Relaxed structures from a DFT study of Al(C2H5)3 adsorbed on Al/Ni-terminated NiAl(110) precovered with 1.2 iPr-amd per nm²

They can include metastable forms and reference structures, such as a clean host or a free molecule. Learned potentials proposed many of the starting structures, and made any amorphous part.

A slab (Al57C22H49N4Ni56), relaxed in rev-vdW-DF2 with the first 56 atoms held:
188
Lattice="14.112 0 0 -4.704 11.6418 0 0 0 27.5" pbc="T T F"
Ni 0 0 6
Ni 7.056 0 6
Al 4.704 0.832 6
Al 11.76 0.832 6
Ni 2.352 1.663 6
Ni 9.408 1.663 6
Al 0 2.495 6
Al 7.056 2.495 6
Ni 4.704 3.326 6
Ni 11.76 3.326 6
Al 2.352 4.158 6
Al 9.408 4.158 6
Ni 0 4.989 6
Ni 7.056 4.989 6
Al -2.352 5.821 6
Al 4.704 5.821 6
Ni 2.352 6.652 6
Ni 9.408 6.652 6
Al 0 7.484 6
Al 7.056 7.484 6
Ni -2.352 8.316 6
Ni 4.704 8.316 6
Al 2.352 9.147 6
Al 9.408 9.147 6
Ni 0 9.979 6
Ni 7.056 9.979 6
Al -2.352 10.81 6
Al 4.704 10.81 6
Ni 3.528 0 8.037
Ni 10.584 0 8.037
Al 1.176 0.832 8.037
Al 8.232 0.832 8.037
Ni 5.88 1.663 8.037
Ni 12.936 1.663 8.037
Al 3.528 2.495 8.037
Al 10.584 2.495 8.037
Ni 1.176 3.326 8.037
Ni 8.232 3.326 8.037
Al -1.176 4.158 8.037
Al 5.88 4.158 8.037
Ni 3.528 4.989 8.037
Ni 10.584 4.989 8.037
Al 1.176 5.821 8.037
Al 8.232 5.821 8.037
Ni -1.176 6.652 8.037
Ni 5.88 6.652 8.037
Al 3.528 7.484 8.037
Al 10.584 7.484 8.037
Ni 1.176 8.316 8.037
Ni 8.232 8.316 8.037
Al -1.176 9.147 8.037
Al 5.88 9.147 8.037
Ni -3.528 9.979 8.037
Ni 3.528 9.979 8.037
Al 1.176 10.81 8.037
Al 8.232 10.81 8.037
Ni 9.393 1.702 10.007
Al 0.018 2.485 10.029
Ni 11.764 3.337 10.039
Ni -0.028 4.984 10.044
Ni 7.09 5.008 9.986
Al 4.696 5.835 10.031
Ni 2.333 6.646 10.018
Ni 9.418 6.656 10.014
Al -0.016 7.465 10.039
Al 7.064 7.51 10.043
Ni -2.371 8.27 10.008
Al 9.401 9.159 10.033
Al 4.701 10.833 10.034
Al 11.753 0.834 10.066
Ni 2.393 1.64 10.092
Al 7.046 2.497 10.076
Ni 4.699 3.304 10.136
Al 2.343 4.152 10.051
Al 9.451 4.195 10.12
Al 11.72 5.787 10.123
Ni 4.729 8.347 10.062
Al 2.365 9.129 10.063
Ni 0.017 9.983 10.09
Al -2.359 10.797 10.065
Ni 2.328 11.632 10.072
Ni 9.379 11.636 10.064
Al 4.723 0.839 10.168
Ni 7.048 9.995 10.192
Ni 12.967 1.696 11.942
Ni 3.511 5.004 11.945
Ni 5.855 6.723 11.929
Ni 1.143 8.257 11.95
Ni 8.265 8.34 11.943
Ni 10.527 0.007 11.951
Ni 1.174 3.315 11.967
Ni 8.224 3.372 11.959
Ni -1.192 6.609 12.026
Ni -3.593 9.96 11.979
Ni 3.591 9.999 11.968
Ni -1.236 11.553 12.048
Al 8.237 0.864 12.14
Al 10.591 2.483 12.118
Al 5.915 4.322 12.071
Al 8.214 5.884 12.103
Al 3.5 7.5 12.14
Al 10.56 7.504 12.135
Al -1.243 9.053 12.067
Al 1.166 0.808 12.156
Ni 5.946 1.904 12.216
Al -1.159 4.13 12.156
Al 1.171 5.802 12.176
Al 1.252 10.712 12.173
Al 3.459 2.488 12.306
Ni 10.572 4.983 12.502
Al 5.9 9.174 12.485
Al 8.206 10.829 12.458
N 0.177 11.373 13.613
N 4.511 2.109 13.929
C 5.402 1.031 13.976
H 12.965 1.29 14.076
H 5.799 7.134 14.185
H -0.853 9.704 14.238
Al -1.925 6.079 14.292
H 8.118 3.886 14.352
N 6.4 9.071 14.401
N 7.67 10.999 14.351
C 10.025 4.936 14.494
H 4.701 4.991 14.532
H 2.458 3.872 14.692
H 9.58 5.912 14.737
H 7.24 0.277 14.81
H 9.447 2.841 14.842
H 1.554 9.301 14.792
C -0.268 10.498 14.752
H -0.248 4.098 14.906
H 6.2 4.112 14.948
H 10.661 8.132 14.923
C 12.715 0.66 14.966
C 6.491 1.049 15.036
H 10.617 1.169 15.042
C 9.043 3.854 14.953
H 2.698 0.081 15.087
H 6.997 2.022 15.061
C 5.993 7.806 15.056
H 3.894 8.355 15.11
C 7.072 10.023 15.053
C 4.372 2.942 15.176
C 5.144 4.249 15.216
H 10.874 4.814 15.21
H 1.101 6.247 15.181
H 0.682 0.158 15.265
H 2.315 2.261 15.439
C 2.891 3.195 15.445
C -0.674 4.97 15.436
H 8.084 7.322 15.388
C -2.621 7.596 15.424
H -1.797 8.331 15.453
C 0.841 9.753 15.5
C 11.533 1.381 15.615
H 11.717 2.466 15.592
C -1.245 11.201 15.682
C -0.128 0.662 15.812
H 6.958 6.021 15.816
C 7.107 7.108 15.848
C 4.653 7.928 15.786
H 6.1 0.84 16.047
H 0.175 1.704 16.005
H 4.749 2.312 15.995
H 8.772 3.996 16.018
C 0.458 5.85 15.988
H 4.301 6.935 16.106
H 0.386 8.935 16.079
H 5.104 4.658 16.239
H 1.394 10.387 16.205
H 3.958 0.288 16.338
H -1.258 4.558 16.282
H -1.749 10.464 16.325
H 2.78 3.669 16.433
H 0.062 6.722 16.533
C 7.22 9.982 16.556
H 11.353 1.107 16.665
H 1.116 5.307 16.687
H 4.704 8.571 16.677
H 13.866 0.159 16.782
H 8.187 9.519 16.811
H 10.234 6.541 16.888
C 11.094 7.23 16.862
H 7.15 7.401 16.905
H 6.425 9.411 17.036
H 7.221 10.986 16.98
H -2.195 6.731 17.399
H 10.813 8.117 17.459

A slab (Al57C22H49N4Ni56), relaxed in rev-vdW-DF2 with the first 56 atoms held:
188
Lattice="14.112 0 0 -4.704 11.6418 0 0 0 27.5" pbc="T T F"
Ni 0 0 6
Ni 7.056 0 6
Al 4.704 0.832 6
Al 11.76 0.832 6
Ni 2.352 1.663 6
Ni 9.408 1.663 6
Al 0 2.495 6
Al 7.056 2.495 6
Ni 4.704 3.326 6
Ni 11.76 3.326 6
Al 2.352 4.158 6
Al 9.408 4.158 6
Ni 0 4.989 6
Ni 7.056 4.989 6
Al -2.352 5.821 6
Al 4.704 5.821 6
Ni 2.352 6.652 6
Ni 9.408 6.652 6
Al 0 7.484 6
Al 7.056 7.484 6
Ni -2.352 8.316 6
Ni 4.704 8.316 6
Al 2.352 9.147 6
Al 9.408 9.147 6
Ni 0 9.979 6
Ni 7.056 9.979 6
Al -2.352 10.81 6
Al 4.704 10.81 6
Ni 3.528 0 8.037
Ni 10.584 0 8.037
Al 1.176 0.832 8.037
Al 8.232 0.832 8.037
Ni 5.88 1.663 8.037
Ni 12.936 1.663 8.037
Al 3.528 2.495 8.037
Al 10.584 2.495 8.037
Ni 1.176 3.326 8.037
Ni 8.232 3.326 8.037
Al -1.176 4.158 8.037
Al 5.88 4.158 8.037
Ni 3.528 4.989 8.037
Ni 10.584 4.989 8.037
Al 1.176 5.821 8.037
Al 8.232 5.821 8.037
Ni -1.176 6.652 8.037
Ni 5.88 6.652 8.037
Al 3.528 7.484 8.037
Al 10.584 7.484 8.037
Ni 1.176 8.316 8.037
Ni 8.232 8.316 8.037
Al -1.176 9.147 8.037
Al 5.88 9.147 8.037
Ni -3.528 9.979 8.037
Ni 3.528 9.979 8.037
Al 1.176 10.81 8.037
Al 8.232 10.81 8.037
Ni 2.343 1.668 10.04
Ni 9.416 1.662 10.018
Ni 11.775 3.326 10.035
Ni -0.003 4.978 10.045
Al 11.755 5.813 10.037
Al 7.065 7.493 10.026
Ni -2.375 8.301 9.982
Al 9.403 9.151 10.02
Ni 7.073 10.011 9.991
Al -2.362 10.817 10.04
Ni -0.006 0.013 10.05
Al 4.711 0.84 10.057
Al 11.772 0.853 10.071
Al 0.001 2.495 10.062
Al 7.058 2.487 10.061
Ni 4.726 3.337 10.063
Al 2.35 4.16 10.065
Al 9.41 4.152 10.051
Al 4.709 5.806 10.056
Ni 9.382 6.629 10.071
Ni 2.361 6.685 10.104
Al -0.002 7.479 10.086
Ni 4.668 8.319 10.057
Ni 0.026 9.982 10.123
Al 4.704 10.821 10.061
Ni 2.35 11.604 10.096
Ni 7.062 4.989 10.164
Al 2.321 9.136 10.16
Ni 3.516 0.014 11.945
Ni 8.252 3.322 11.949
Ni 5.917 6.681 11.91
Ni 8.261 8.329 11.93
Ni -3.59 9.986 11.944
Ni 10.611 0.023 11.969
Ni 5.884 1.684 11.985
Ni 12.973 1.701 12.049
Ni 1.155 3.308 11.997
Ni 3.549 4.975 11.979
Ni 10.583 4.986 11.953
Ni -1.24 6.606 11.975
Al -1.321 9.148 12.048
Al 5.973 9.174 12.04
Ni 3.565 10.058 12.023
Al 1.162 5.789 12.142
Al 10.58 7.485 12.111
Al 1.171 0.826 12.218
Al 8.247 0.865 12.186
Al 3.531 2.502 12.156
Al 10.591 2.502 12.177
Al -1.201 4.152 12.218
Al 3.618 7.436 12.212
Ni 0.944 8.261 12.22
Al 8.225 10.831 12.18
Al 1.171 10.849 12.336
Al 5.927 4.196 12.544
Al 8.24 5.82 12.462
N 3.34 8.762 13.608
N 1.05 9.55 13.88
C 1.967 8.505 13.976
H 9.786 6.896 14.225
H 5.164 9.521 14.216
N 8.059 5.839 14.42
H 3.958 0.013 14.515
H 1.542 0.205 14.499
H 4.993 2.755 14.498
N 6.234 4.379 14.5
H -1.949 9.479 14.522
Al -0.526 1.996 14.652
C 4.279 9.101 14.741
H 11.626 0.248 14.846
H 10.363 2.511 14.8
H 0.598 4.338 14.836
H 2.422 6.585 14.827
H -1.097 7.94 14.818
H 8.029 8.525 14.842
H 3.537 4.663 14.85
H 5.115 7.096 14.877
H -1.143 4.566 15.001
H 0.724 7.055 15.027
C 1.754 7.433 15.028
H 3.437 11.088 15.002
C 7.125 5.175 15.116
C 9.115 6.657 15.077
C -1.178 8.988 15.14
C 0.148 9.747 15.086
C 1.159 0.969 15.207
H 5.577 0.141 15.252
H 1.975 1.715 15.278
C 5.312 3.493 15.266
C -0.306 3.906 15.308
C -0.079 11.236 15.288
C 11.94 1.116 15.455
C 4.802 7.913 15.549
H 10.29 4.911 15.609
C 8.676 8.034 15.586
C 3.752 10.231 15.618
C 10.743 2.031 15.723
C 4.025 4.189 15.718
H 9.57 8.667 15.712
H 0.756 9.399 15.934
H 6.903 2.198 16.01
C 10.037 5.893 16.033
H 1.983 7.798 16.046
H 3.325 3.445 16.131
H 10.975 6.46 16.146
H 5.687 8.244 16.116
H 9.878 1.502 16.166
H -1.548 9.005 16.179
H 2.901 9.913 16.241
H 4.073 7.52 16.27
H 4.552 10.572 16.294
H -0.551 11.403 16.27
H 12.293 0.697 16.418
C 5.953 2.631 16.361
H 11.01 2.851 16.409
H 4.192 4.958 16.486
H 9.629 11.089 16.475
C 0.959 0.261 16.559
H 5.265 1.809 16.596
C 7.076 5.348 16.617
H 8.153 8.015 16.553
C -0.155 3.955 16.839
H 7.44 6.335 16.902
H -2.81 11.454 16.944
H 6.057 5.244 16.996
H 9.616 5.75 17.037
H 7.708 4.6 17.116
H 0.731 3.389 17.173
H -0.04 4.986 17.224
H 0.588 0.948 17.336
H 6.136 3.164 17.3
H -1.026 3.517 17.354

A slab (Al57C22H49N4Ni56), relaxed in rev-vdW-DF2 with the first 56 atoms held:
188
Lattice="14.112 0 0 -4.704 11.6418 0 0 0 27.5" pbc="T T F"
Ni 0 0 6
Ni 7.056 0 6
Al 4.704 0.832 6
Al 11.76 0.832 6
Ni 2.352 1.663 6
Ni 9.408 1.663 6
Al 0 2.495 6
Al 7.056 2.495 6
Ni 4.704 3.326 6
Ni 11.76 3.326 6
Al 2.352 4.158 6
Al 9.408 4.158 6
Ni 0 4.989 6
Ni 7.056 4.989 6
Al -2.352 5.821 6
Al 4.704 5.821 6
Ni 2.352 6.652 6
Ni 9.408 6.652 6
Al 0 7.484 6
Al 7.056 7.484 6
Ni -2.352 8.316 6
Ni 4.704 8.316 6
Al 2.352 9.147 6
Al 9.408 9.147 6
Ni 0 9.979 6
Ni 7.056 9.979 6
Al -2.352 10.81 6
Al 4.704 10.81 6
Ni 3.528 0 8.037
Ni 10.584 0 8.037
Al 1.176 0.832 8.037
Al 8.232 0.832 8.037
Ni 5.88 1.663 8.037
Ni 12.936 1.663 8.037
Al 3.528 2.495 8.037
Al 10.584 2.495 8.037
Ni 1.176 3.326 8.037
Ni 8.232 3.326 8.037
Al -1.176 4.158 8.037
Al 5.88 4.158 8.037
Ni 3.528 4.989 8.037
Ni 10.584 4.989 8.037
Al 1.176 5.821 8.037
Al 8.232 5.821 8.037
Ni -1.176 6.652 8.037
Ni 5.88 6.652 8.037
Al 3.528 7.484 8.037
Al 10.584 7.484 8.037
Ni 1.176 8.316 8.037
Ni 8.232 8.316 8.037
Al -1.176 9.147 8.037
Al 5.88 9.147 8.037
Ni -3.528 9.979 8.037
Ni 3.528 9.979 8.037
Al 1.176 10.81 8.037
Al 8.232 10.81 8.037
Al 11.768 0.838 10.037
Ni 9.417 1.71 10.002
Al 7.058 2.501 10.036
Al 2.353 4.144 10.038
Ni -0.008 4.975 10.032
Ni 2.34 6.643 10.013
Ni 9.424 6.644 10.043
Al 7.066 7.496 10.031
Ni -2.338 8.276 10.037
Al 2.333 9.127 10.024
Ni -0.024 9.961 10.014
Al -2.376 10.788 10.02
Ni 2.361 11.632 9.998
Al 4.705 0.835 10.076
Ni 2.375 1.651 10.071
Al 0.012 2.476 10.067
Ni 11.771 3.328 10.056
Al 9.451 4.194 10.146
Ni 7.056 4.988 10.055
Al 4.708 5.822 10.081
Al 11.735 5.788 10.132
Al 0.001 7.468 10.063
Ni 4.723 8.343 10.063
Al 9.408 9.148 10.062
Al 4.72 10.824 10.078
Ni 9.39 11.626 10.052
Ni 4.715 3.33 10.197
Ni 7.065 9.987 10.195
Ni 10.634 0.07 11.946
Ni 5.949 1.662 11.948
Ni 3.444 9.959 11.913
Ni -1.245 11.567 11.923
Ni 12.914 1.624 11.986
Ni 1.247 3.311 11.979
Ni 8.182 3.316 11.96
Ni 3.464 4.964 11.951
Ni -1.157 6.626 12.017
Ni 5.914 6.729 11.956
Ni 1.177 8.314 11.979
Ni 8.228 8.297 11.959
Ni -3.528 9.998 11.972
Al 8.254 0.844 12.105
Al 10.581 2.51 12.149
Al -1.105 4.093 12.137
Al 8.224 5.831 12.127
Al 3.516 7.46 12.125
Al 10.582 7.541 12.146
Al 1.152 10.803 12.082
Al 1.144 0.836 12.159
Al 1.173 5.818 12.182
Al -1.179 9.118 12.167
Al 3.568 2.465 12.408
Al 5.875 4.219 12.402
Al 5.848 9.175 12.407
Ni 10.678 5.065 12.495
Al 8.224 10.781 12.536
H 3.644 0.229 13.923
H 3.814 10.315 13.871
N 4.378 2.114 14.225
N 5.411 4.173 14.305
Al -1.726 5.788 14.283
H 5.564 6.209 14.295
N 5.751 9.786 14.267
H 9.266 5.675 14.502
N 7.982 10.385 14.484
H -4.14 10.857 14.548
C 10.2 5.093 14.551
H 9.073 3.236 14.666
H 6.037 0.024 14.791
C 4.008 0.807 14.814
H -0.997 3.26 14.826
H 1.254 4.346 14.779
C 4.414 10.149 14.808
H 9.649 0.609 14.905
C 5.049 3.035 14.919
H 3.648 8.131 14.965
H -2.03 8.285 15.002
C 6.844 9.991 15.04
H 10.786 3.035 15.076
C 5.528 5.428 15.086
H 1.97 1.427 15.183
C 9.928 3.718 15.172
H 3.39 5.783 15.228
H -0.393 7.699 15.243
C -0.871 4.251 15.296
H 10.719 5.705 15.337
H 0.09 10.519 15.34
C 9.185 10.664 15.305
H -0.464 1.18 15.383
C -1.455 7.436 15.412
C 0.415 11.572 15.392
C 3.63 9.066 15.542
C 4.409 11.506 15.515
H 8.076 0.209 15.643
H 7.592 4.883 15.566
H 9.654 8.555 15.553
H 2.576 9.377 15.622
C 2.791 0.924 15.718
C 0.601 4.465 15.663
H 7.231 6.609 15.752
C 6.827 5.595 15.899
C 4.258 5.684 15.899
H -2.244 11.558 16.005
C 13.691 0.332 16.084
H 0.789 5.474 16.07
C 9.729 9.491 16.129
H -1.482 4.214 16.221
H 6.457 2.187 16.262
C 5.519 2.764 16.329
H 9.69 3.794 16.251
H -3.317 9.662 16.334
H 5.363 0.15 16.441
H 0.957 3.739 16.417
H 4.36 6.608 16.482
C 6.75 9.639 16.509
H 4.872 11.481 16.513
H 2.983 1.493 16.641
H 4.039 4.87 16.605
H 7.167 8.627 16.631
H 3.995 8.855 16.558
H 12.755 0.344 16.657
H 0.404 0.502 16.788
H 5.714 9.597 16.842
H 4.804 2.184 16.919
H 5.749 3.684 16.864
C -1.725 7.267 16.913
H 6.677 5.453 16.981
H -2.784 7.03 17.119
H 9.232 9.353 17.098
H 7.306 10.309 17.168
H -1.127 6.448 17.343
H -1.487 8.177 17.494

A slab (Al57C22H49N4Ni56), relaxed in rev-vdW-DF2 with the first 56 atoms held:
188
Lattice="14.112 0 0 -4.704 11.6418 0 0 0 27.5" pbc="T T F"
Ni 0 0 6
Ni 7.056 0 6
Al 4.704 0.832 6
Al 11.76 0.832 6
Ni 2.352 1.663 6
Ni 9.408 1.663 6
Al 0 2.495 6
Al 7.056 2.495 6
Ni 4.704 3.326 6
Ni 11.76 3.326 6
Al 2.352 4.158 6
Al 9.408 4.158 6
Ni 0 4.989 6
Ni 7.056 4.989 6
Al -2.352 5.821 6
Al 4.704 5.821 6
Ni 2.352 6.652 6
Ni 9.408 6.652 6
Al 0 7.484 6
Al 7.056 7.484 6
Ni -2.352 8.316 6
Ni 4.704 8.316 6
Al 2.352 9.147 6
Al 9.408 9.147 6
Ni 0 9.979 6
Ni 7.056 9.979 6
Al -2.352 10.81 6
Al 4.704 10.81 6
Ni 3.528 0 8.037
Ni 10.584 0 8.037
Al 1.176 0.832 8.037
Al 8.232 0.832 8.037
Ni 5.88 1.663 8.037
Ni 12.936 1.663 8.037
Al 3.528 2.495 8.037
Al 10.584 2.495 8.037
Ni 1.176 3.326 8.037
Ni 8.232 3.326 8.037
Al -1.176 4.158 8.037
Al 5.88 4.158 8.037
Ni 3.528 4.989 8.037
Ni 10.584 4.989 8.037
Al 1.176 5.821 8.037
Al 8.232 5.821 8.037
Ni -1.176 6.652 8.037
Ni 5.88 6.652 8.037
Al 3.528 7.484 8.037
Al 10.584 7.484 8.037
Ni 1.176 8.316 8.037
Ni 8.232 8.316 8.037
Al -1.176 9.147 8.037
Al 5.88 9.147 8.037
Ni -3.528 9.979 8.037
Ni 3.528 9.979 8.037
Al 1.176 10.81 8.037
Al 8.232 10.81 8.037
Al 11.768 0.84 10.037
Ni 9.417 1.712 10.002
Al 7.057 2.503 10.036
Al 2.351 4.146 10.038
Ni -0.01 4.977 10.032
Ni 2.339 6.644 10.012
Ni 9.424 6.646 10.044
Al 7.065 7.498 10.03
Ni -2.339 8.278 10.037
Al 2.332 9.128 10.024
Ni -0.024 9.964 10.015
Al -2.377 10.79 10.021
Ni 2.359 11.633 9.999
Al 4.704 0.837 10.076
Ni 2.373 1.653 10.071
Al 0.011 2.478 10.067
Ni 11.77 3.33 10.055
Al 9.45 4.197 10.145
Ni 7.054 4.99 10.055
Al 4.706 5.824 10.082
Al 11.733 5.79 10.132
Al 0 7.47 10.063
Ni 4.722 8.345 10.063
Al 9.407 9.151 10.062
Al 4.718 10.826 10.078
Ni 9.389 11.629 10.052
Ni 4.713 3.332 10.197
Ni 7.063 9.99 10.194
Ni 10.633 0.074 11.945
Ni 5.947 1.665 11.948
Ni 3.441 9.962 11.913
Ni -1.246 11.572 11.925
Ni 12.913 1.628 11.986
Ni 1.243 3.314 11.98
Ni 8.181 3.319 11.959
Ni 3.459 4.965 11.95
Ni -1.161 6.63 12.016
Ni 5.914 6.737 11.954
Ni 1.174 8.317 11.979
Ni 8.224 8.302 11.959
Ni -3.53 10.002 11.972
Al 8.252 0.848 12.103
Al 10.58 2.515 12.149
Al -1.11 4.098 12.139
Al 8.222 5.835 12.125
Al 3.513 7.463 12.123
Al 10.579 7.547 12.146
Al 1.15 10.807 12.086
Al 1.143 0.839 12.16
Al 1.17 5.821 12.182
Al -1.18 9.122 12.167
Al 3.566 2.469 12.409
Al 5.875 4.223 12.394
Al 5.846 9.18 12.41
Ni 10.668 5.074 12.494
Al 8.222 10.784 12.538
H 3.638 0.246 13.94
H 3.814 10.329 13.866
N 4.374 2.132 14.229
N 5.402 4.195 14.294
Al -1.745 5.809 14.281
H 5.533 6.232 14.269
N 5.746 9.791 14.271
C 10.178 5.115 14.548
H 9.246 5.699 14.496
N 7.977 10.396 14.487
H -4.146 10.872 14.552
H 9.049 3.258 14.661
H 6.028 0.038 14.803
C 4.003 0.829 14.826
H -1.023 3.285 14.837
H 1.231 4.363 14.782
C 4.41 10.167 14.806
H 9.669 0.622 14.894
C 5.043 3.059 14.917
H 3.616 8.161 14.972
H -2.076 8.305 14.994
C 6.838 10.006 15.043
H 10.759 3.059 15.086
C 5.505 5.457 15.066
H 1.967 1.458 15.191
C 9.899 3.743 15.172
H 3.364 5.798 15.202
H -0.429 7.743 15.226
H -0.47 1.21 15.341
C -0.893 4.277 15.302
H 10.697 5.727 15.333
C 9.175 10.692 15.308
C -1.486 7.465 15.403
H 0.079 10.546 15.376
C 0.409 11.598 15.411
C 3.615 9.097 15.546
C 4.411 11.53 15.501
H 8.081 0.248 15.611
H 7.571 4.933 15.564
H 9.634 8.587 15.614
H 2.566 9.424 15.63
C 2.786 0.958 15.73
C 0.579 4.49 15.665
H 7.199 6.66 15.715
C 6.801 5.646 15.88
C 4.231 5.706 15.876
H -2.252 11.595 16.028
C 13.674 0.376 16.059
H 0.77 5.501 16.065
H 9.652 3.823 16.248
H -1.504 4.248 16.227
C 9.716 9.539 16.162
H 6.455 2.223 16.262
C 5.518 2.801 16.327
H 0.935 3.768 16.425
H -3.327 9.71 16.357
H 5.364 0.19 16.455
H 4.326 6.632 16.458
C 6.74 9.675 16.517
H 4.859 11.507 16.506
H 12.73 0.4 16.619
H 2.981 1.535 16.647
H 4.016 4.892 16.583
H 3.981 8.883 16.561
H 7.18 8.677 16.662
H 0.378 0.559 16.77
H 5.702 9.614 16.841
H 4.805 2.229 16.927
H 5.753 3.727 16.851
C -1.744 7.297 16.906
H 6.647 5.524 16.964
H -2.797 7.047 17.121
H 9.225 9.433 17.137
H 7.274 10.372 17.168
H -1.131 6.487 17.334
H -1.513 8.212 17.481

A slab (Al57C22H49N4Ni56), relaxed in rev-vdW-DF2 with the first 56 atoms held:
188
Lattice="14.112 0 0 -4.704 11.6418 0 0 0 27.5" pbc="T T F"
Ni 0 0 6
Ni 7.056 0 6
Al 4.704 0.832 6
Al 11.76 0.832 6
Ni 2.352 1.663 6
Ni 9.408 1.663 6
Al 0 2.495 6
Al 7.056 2.495 6
Ni 4.704 3.326 6
Ni 11.76 3.326 6
Al 2.352 4.158 6
Al 9.408 4.158 6
Ni 0 4.989 6
Ni 7.056 4.989 6
Al -2.352 5.821 6
Al 4.704 5.821 6
Ni 2.352 6.652 6
Ni 9.408 6.652 6
Al 0 7.484 6
Al 7.056 7.484 6
Ni -2.352 8.316 6
Ni 4.704 8.316 6
Al 2.352 9.147 6
Al 9.408 9.147 6
Ni 0 9.979 6
Ni 7.056 9.979 6
Al -2.352 10.81 6
Al 4.704 10.81 6
Ni 3.528 0 8.037
Ni 10.584 0 8.037
Al 1.176 0.832 8.037
Al 8.232 0.832 8.037
Ni 5.88 1.663 8.037
Ni 12.936 1.663 8.037
Al 3.528 2.495 8.037
Al 10.584 2.495 8.037
Ni 1.176 3.326 8.037
Ni 8.232 3.326 8.037
Al -1.176 4.158 8.037
Al 5.88 4.158 8.037
Ni 3.528 4.989 8.037
Ni 10.584 4.989 8.037
Al 1.176 5.821 8.037
Al 8.232 5.821 8.037
Ni -1.176 6.652 8.037
Ni 5.88 6.652 8.037
Al 3.528 7.484 8.037
Al 10.584 7.484 8.037
Ni 1.176 8.316 8.037
Ni 8.232 8.316 8.037
Al -1.176 9.147 8.037
Al 5.88 9.147 8.037
Ni -3.528 9.979 8.037
Ni 3.528 9.979 8.037
Al 1.176 10.81 8.037
Al 8.232 10.81 8.037
Ni -0.003 4.998 10.006
Ni 7.052 4.997 10.011
Al -2.34 5.83 10.047
Al 4.717 5.829 10.047
Ni 2.36 6.656 10.028
Ni 9.414 6.655 10.028
Ni -2.36 8.314 10.029
Ni 4.696 8.313 10.028
Al 2.338 9.14 10.046
Al 9.394 9.139 10.046
Ni 0.002 9.972 10.008
Ni 7.058 9.97 10.008
Ni 0.023 0.006 10.074
Ni 7.079 0.008 10.076
Al 4.711 0.835 10.053
Al 11.766 0.833 10.053
Al -0.007 2.493 10.051
Al 7.048 2.494 10.056
Ni 4.681 3.322 10.073
Ni 11.736 3.32 10.075
Al 2.353 4.157 10.072
Al 9.406 4.155 10.075
Al -0.001 7.485 10.064
Al 7.056 7.483 10.064
Al -2.351 10.815 10.076
Al 4.702 10.812 10.071
Ni 2.354 1.666 10.191
Ni 9.405 1.662 10.191
Ni 3.576 0.001 11.949
Ni 1.131 3.336 11.942
Ni 5.921 11.63 11.941
Ni 5.877 1.664 11.99
Ni 12.937 1.665 11.982
Ni 8.185 3.336 11.951
Ni 3.566 5.029 11.953
Ni 10.625 5.025 11.952
Ni -1.177 6.661 11.988
Ni 5.879 6.658 11.988
Ni 1.175 8.312 11.988
Ni 8.232 8.31 11.986
Ni -3.572 9.94 11.951
Ni 3.486 9.943 11.952
Al -1.155 4.165 12.15
Al 1.173 5.827 12.146
Al 5.893 4.164 12.162
Al 8.233 5.823 12.157
Al 3.527 7.486 12.188
Al 10.583 7.483 12.19
Al -1.177 9.147 12.15
Al 5.881 9.143 12.15
Al 1.157 10.806 12.155
Al 8.211 10.806 12.156
Al 1.182 0.836 12.398
Al 8.236 0.842 12.414
Al 3.521 2.496 12.418
Al 10.573 2.49 12.395
H 3.544 4.584 14.041
H -3.647 10.432 14.038
H 3.419 10.414 14.022
H 10.847 4.468 14.074
N 1.712 0.703 14.297
N 8.791 0.678 14.31
N 2.955 2.649 14.318
N 10.086 2.591 14.303
C 3.314 3.946 14.934
C 3.66 11.038 14.921
C -3.387 11.062 14.927
C 9.489 1.601 14.981
C 2.296 1.694 14.985
C 10.579 3.828 14.952
H 1.229 4.563 15.03
H -1.305 10.443 15.041
H 6.3 0.056 15.099
H 12.588 3.021 15.148
H 8.582 4.664 15.095
H 5.72 10.37 15.127
H 13.362 0.034 15.201
H 5.405 3.413 15.173
C 2.155 4.681 15.615
H -2.476 9.218 15.576
H 4.496 9.171 15.597
C 4.753 10.241 15.638
C -2.244 10.294 15.598
C 11.891 3.653 15.724
C 4.615 3.931 15.74
C 9.514 4.651 15.682
H 2.396 5.756 15.658
C 2.339 11.134 15.688
H 9.869 5.69 15.776
C 9.436 11.121 15.75
H -1.749 4.638 15.866
H 4.946 4.967 15.917
H 1.941 10.121 15.86
H 9.066 10.096 15.918
H -0.504 6.638 16.019
C 9.663 1.495 16.478
C 2.154 1.752 16.486
H 1.974 4.312 16.639
H 10.612 0.979 16.696
H 1.164 2.157 16.749
H 11.752 3.2 16.716
H 4.521 3.436 16.719
H 9.28 4.296 16.696
H 4.873 10.508 16.697
H -2.072 10.565 16.651
H -4.54 11.596 16.732
H 2.44 11.627 16.667
H 2.222 0.755 16.927
H 8.851 0.936 16.947
H 2.92 2.377 16.949
H 9.715 2.481 16.942
H 3.245 7.57 16.85
H -2.643 7.522 16.983
H -0.126 8.068 16.954
C -0.486 7.027 17.056
C -1.914 7.016 17.637
H -2.286 5.992 17.796
C 3.12 7.811 17.919
H 2.452 8.686 17.965
H -0.232 3.597 18.053
Al 0.78 5.949 18.132
H 4.107 8.135 18.289
H -1.958 7.525 18.615
H 3.266 5.779 18.692
C 2.55 6.622 18.705
C 0.14 4.228 18.883
H 2.063 3.202 19.179
H -0.768 4.443 19.479
C 1.146 3.444 19.74
H 2.467 6.89 19.777
H 0.736 2.491 20.114
H 1.465 4.026 20.619
